With DFT (PBEsol), we obtain for the exchange of a solute In atom with a neighboring Mo vacancy in Mo (Im-3m, #229) (jump vector (0.5, 0.5, 0.5) in fractional coordinates, jump length 2.73 Å) (remark: not checked against measurements) an energy barrier of 0.47 eV.

With hybrid DFT (HSE06), we obtain for Sb on Ge's site next to interstitial H in diamond-cubic Ge (Fd-3m) (at the measured lattice, charge 0, C3v symmetry) (remark: the cell may be too small) a bond length H-Ge (at the defect, 64-site cell, one k-point) of 1.603 Å.

With r2SCAN+rVV10, we obtain for one Ag atom on substrate-free monolayer 1H-MoS2 with an isolated O_S point defect in the top S sublayer (remark: this method missed its lab check) a binding energy (at its deepest site, against the free atom, positive if bound) of 0.93 eV, an energy relative to the free atom (at the transition state for passing through) of 5.22 eV, an energy relative to bulk Ag (at its deepest site) of 2.23 eV, an energy relative to bulk Ag (at the transition state for passing through) of 8.38 eV, an energy relative to an adatom on the pristine sheet (at its deepest site) of -0.07 eV and an energy relative to an adatom on the pristine sheet (at the transition state for passing through) of 6.09 eV.

With PBE0-D3(BJ)//ωB97X-D3(BJ), we obtain for the unimolecular gas-phase decomposition of HOCH2CH2OH to CH2CH2OH + OH (parent molecule: ethylene glycol) (remark: not checked against measurements) a bond dissociation energy at 0 K of 3.92 eV.

Calculations on a freestanding 1.81 nm (111) film of Pt (Fm-3m, #225) (thickness 8 ML, temperature 300 K, current direction [1-21]) with DFT (PBEsol) (remark: not checked against measurements) yield a ballistic conductance per width (Fermi level shifted by -0.2 eV) of 42.0 G₀/nm, a ballistic conductance per width (Fermi level shifted by -0.1 eV) of 44.7 G₀/nm, a ballistic conductance per width (Fermi level shifted by +0.1 eV) of 36.3 G₀/nm and a ballistic conductance per width (Fermi level shifted by +0.2 eV) of 30.0 G₀/nm.

Calculations on the N impurity at the Mo(110)/bcc-Ta(110) coincidence-site-lattice interface (Γ = 1/0.63 atoms/nm², 9:8 interface supercell, twisted by 19.5°, Ta lattice strained 1.1% and 1.1%) with DFT (r2SCAN) (remark: not checked against measurements; an idealized interface, with no sites tried inside the Ta; an atom of the conductor has entered the other material) yield a segregation energy from an interstitial site in bulk Mo (negative if bound) (most stable site) of -2.20 eV.

Calculations on an Al atom (bonded to 4 O at 1.81 to 2.27 Å, 2 C at 2.12 to 2.33 Å and 1 Si at 2.49 Å; 2.3 Å from the defect's centre; 0.8 Å into the amorphous Al2O3 from the interface at the C face (000-1) of 4H-SiC) at a C dangling bond (backed by three Si) (charge -1; 0.9 Å into the 4H-SiC from the interface at the C face (000-1) of 4H-SiC) in a stack of 4H-SiC(0001) with an overlayer of Al2O3 with hybrid DFT (HSE06) (remark: one small model of the interface) yield an intrinsic-atomic-orbital (IAO) charge of Al (ground state) of 1.10 e.

With hybrid DFT (HSE06), we obtain for Pca2_1 Hf0.5Zr0.5O2:(Al,Ga) with 6.25% Al and 6.25% Ga on the cation sublattice and 3.12% charge-compensating V_O on the O sublattice (no applied stress, one SQS realization with cell contents Hf14Zr14Al2Ga2O62) (remark: the polar phase is strongly distorted) a mean static permittivity (at fixed strain) of 23.9, a static permittivity along the long axis a (at fixed strain) of 19.5, a static permittivity along b (at fixed strain) of 25.2 and a static permittivity along the polar axis c (at fixed strain) of 27.1.

With HSE06 on r2SCAN geometries, we obtain for an In atom (neighbours O at 2.04, 2.09, 2.11, 2.28 and 2.45 Å; nearest metal Ga at 2.90 Å; 3.59 Å from the defect) at an O vacancy (charge +1; the missing O was bonded to 1 In, 1 Ga and 1 Zn; nearest metals Ga at 2.1 Å, In at 2.1 Å, Zn at 2.5 Å, Zn at 3.2 Å and Ga at 3.4 Å) in amorphous In-Ga-Zn oxide (In:Ga:Zn = 1:3:6) (remark: not checked against measurements; a learned potential made the glass; this method's Ga and In couplings were 30 to 70% too small in two measured radicals; the isotropic part lacks core polarization; this form is never the stable one in HSE06) an isotropic ¹¹⁵In hyperfine coupling of 64.9 MHz, a principal ¹¹⁵In hyperfine value (smallest in size) of 63.8 MHz, a principal ¹¹⁵In hyperfine value (middle in size) of 63.9 MHz and a principal ¹¹⁵In hyperfine value (largest in size) of 67.0 MHz.

With r2SCAN+rVV10, we obtain for the reaction N-SiH(NMe2)2* + H → N-SiH(NMe2)(NMeCH2)* + H2 (hydrogen abstraction by a radical; following N-H* + SiH(NMe2)3 → N-SiH(NMe2)2* + HNMe2; the grafted Si is bonded to one NH of the surface) on (0001) surface of β-Si3N4 covered by 6.0 NH2 and 6.0 NH per nm² (cell cross-section 1.50 nm² parallel to the surface) (remark: not checked against measurements) an adsorption energy before reaction (negative if bound) of -0.11 eV, a reaction energy (from the separated reactants to the separated products) of -0.61 eV, a reaction energy (from the separated reactants to the adsorbed products, before desorption) of -0.65 eV and a desorption energy of the gaseous product of 0.03 eV.

With r2SCAN+rVV10//rev-vdW-DF2, we obtain for the decomposition of surface-bound SiH2OH to surface-bound SiHOH and hydrogen adatom on Ru(0001) (remark: not checked against measurements; a bond is so stretched that an adsorbate may be little more than its pieces) a reaction energy (each species adsorbed separately) of -0.34 eV.

Calculations on single Fe atom on a freestanding h-BN monolayer with a tetravacancy made by removing one nitrogen atom and its three nearest neighbours with r2SCAN+rVV10 (remark: this method missed its lab check) yield a binding energy (at its deepest site, against the free atom, positive if bound) of 8.01 eV, an energy relative to the free atom (at the transition state for passing through) of -7.95 eV, an energy relative to bulk Fe (at its deepest site) of -3.12 eV, an energy relative to bulk Fe (at the transition state for passing through) of -3.07 eV, an energy relative to an adatom on the pristine sheet (at its deepest site) of -7.61 eV and an energy relative to an adatom on the pristine sheet (at the transition state for passing through) of -7.56 eV.

With harmonic transition-state theory on rev-vdW-DF2, we obtain for the reaction SiHCl3* → SiCl3* + H* on Si-terminated C49-TiSi2(021) (axes a < c < b) (remark: this method missed its lab check on barriers) a log10 of the forward rate constant in s⁻¹ (200 °C) of 10.4, a log10 of the forward rate constant in s⁻¹ (300 °C) of 10.7, a log10 of the forward rate constant in s⁻¹ (400 °C) of 10.9, a log10 of the backward rate constant in s⁻¹ (300 °C, per site at unit coverages) of 3.2 and a log10 of the reaction probability per collision from the gas (300 °C) of -2.6.

With HSE06//r2SCAN+rVV10, we obtain for the removal of one surface atom as H2O(g) on initially clean amorphous InGaZnO4 after adsorption of 1.7 HBr/nm² (simulation cell with a 1.16 nm² cross-section parallel to the surface) (remark: not checked against measurements; a rebuilt layer, which a real surface needn't reach; an upper bound; one patch of a glass that a learned potential made) a removal energy (at the easiest site found, with any ligands taken from the surface) of 2.12 eV.

With r2SCAN+rVV10, we obtain for the polar Pca2₁ phase of Hf0.5Zr0.5O2 with 3.12 cat.% Ca and compensating vacancies on 1.56% of O sites ((001) layer under equibiaxial strain of -3%, one Zr16Hf15CaO63 special quasi-random cell, domain-wall-free switching through Pbcm with oxygen displaced across the cation layers) a volume per cation site (at the transition state) of 32.31 Å³ and a theoretical band gap (at the transition state) of 3.78 eV.

With RPBE-D3//r2SCAN+rVV10, we obtain for InMe3 adsorbed on hydroxylated rutile SnO2(110), with 4.7 terminal OH and 4.7 bridging OH per nm² (coverage 0.78 per nm², reacted: split into InCH3 (on O) and C2H6 (unbound), 2 In-C bonds opened and 1 C-C bond formed) (remark: not checked against measurements; electrons probably enter the slab's conduction band, so it's sensitive to the cell and method; depends on the slab's thickness; other products may be lower) a reactive adsorption energy from the gas (negative if exothermic) of -1.98 eV.

With CCSD(T)//PBE0-D3(BJ), we obtain for the gas-phase reaction ScPhCl2 → ScCl2 + Ph (remark: not checked against measurements) a bond dissociation enthalpy at 298 K of 347.2 kJ/mol.

Calculations on the reaction SiMe3Cl → SiMe3* + Cl* (SiMe3Cl = chlorotrimethylsilane) on amorphous HfO2 surface with an OH density of 6.7 nm⁻² (cell footprint 1.19 nm²) with r2SCAN+rVV10 (remark: one patch of a glass that a learned potential made) yield a Si-O distance at the transition state (a bond that the reaction forms) of 2.01 Å, a Cl-Hf distance at the transition state (a bond that the reaction forms) of 3.62 Å, a Si-Cl distance at the transition state (a bond that the reaction breaks) of 2.27 Å and a lower bound on the transition state's imaginary frequency of 54 cm-1.

Calculations on interstitial O (2.6 Å into the electrode from the electrode's outer plane that the polarization points towards; nearest its centre are O at 0.0 Å, Ti at 1.9 Å and Ti at 1.9 Å) in a stack of orthorhombic Hf0.5Zr0.5O2 between TiN(111) electrodes with 5.6 more O per nm² with PBEsol on r2SCAN geometries (remark: atoms' shifts narrowly missed their lab check; one small model of the interface; the oxide has a head-to-head domain wall) yield an initial-state N 1s binding-energy shift caused by the defect (one atom 2.3 Å from the defect's centre) of -0.29 eV, an initial-state Ti 2p binding-energy shift caused by the defect (one atom 3.2 Å from the defect's centre) of 0.06 eV, an initial-state Ti 2p binding-energy shift caused by the defect (mean over 2 atoms 3.3 Å from the defect's centre) of -0.18 eV, an initial-state N 1s binding-energy shift caused by the defect (mean over 2 atoms 3.3 Å from the defect's centre) of 0.07 eV, an initial-state N 1s binding-energy shift caused by the defect (mean over 2 atoms 3.4 Å from the defect's centre) of 0.10 eV and an initial-state Ti 2p binding-energy shift caused by the defect (one atom 3.5 Å from the defect's centre) of 0.09 eV.

With DFT (r2SCAN), we obtain for nitrogen incorporated in place of oxygen in an amorphous Ga-Zn-O network (Ga-to-Zn ratio of 1 to 1) (charge +1, as N bonded to an O, with O bonded to Zn at 1.97 Å, Zn at 2.09 Å, and N bonded to Zn at 1.86 Å, Ga at 1.92 Å, Zn at 1.97 Å) (remark: a learned potential made the glass) a O-N bond length of 1.515 Å, a highest harmonic wavenumber of the defect's atoms, with the host held of 791 cm-1, a Bader charge of that O of -0.84 e and a Bader charge of that N of -0.89 e.

Calculations on an O atom (bonded to 4 In at 2.07 to 2.47 Å) in amorphous In2O3 (defect-free, quenched sample 1) with LAK on r2SCAN geometries (remark: such values missed their lab check; a learned potential made the glass) yield a quadrupole coupling C_Q of ¹⁷O of 5.22 MHz.

With transition-state theory on rev-vdW-DF2//r2SCAN+rVV10 (no better than guessing on published processes), we obtain for the initial uptake of methylsilane with no inhibitor on bare Si(100), with buckled dimers (p(2×2)) versus methylated amorphous SiO2 (a model of SiOCH), with 2.8 Si-CH3 and 1.4 OH per nm² (p_precursor = 10 Pa) (remark: this method missed its lab check on sticking probabilities; first steps on ideal surfaces, not a film's selectivity; one patch of a glass that a learned potential made; the slab may have a lower form; this approach missed its lab check on selectivity; uptake on bare Si may be too low) a log10 of the uptake rate on bare Si over that on SiOCH (400 °C) of 10.3 and a log10 of the uptake rate on bare Si over that on SiOCH (500 °C) of 8.6.

Calculations on the reaction N(CH3)2* + N2H4* → HN(CH3)2* + NH2NH* on Mo/N-terminated β-Mo2N(001) with optB88-vdW//rev-vdW-DF2 (remark: the same calculation in rev-vdW-DF2 missed its lab check; a lower minimum lies just before the saddle; the top lies below the separated reactants or products) yield an activation barrier from the separately adsorbed reactants of -0.22 eV.

Calculations on the reaction Ti(CH3CH(CH3)O)4(g) + 5/2 [AlH(CH3)2]2(g) → TiAl(s) + 4 Al(CH3CH(CH3)O)(CH3)2(g) + 3/2 H2(g) + 2 CH4(g) with rev-vdW-DF2 (remark: this method missed its lab check, putting depositions too far uphill) yield an electronic reaction energy of 0.26 eV, a reaction free energy with each gas at 1 bar (200 °C) of -2.44 eV, a reaction free energy with each gas at 1 bar (300 °C) of -3.00 eV and a reaction free energy with each gas at 1 bar (400 °C) of -3.55 eV.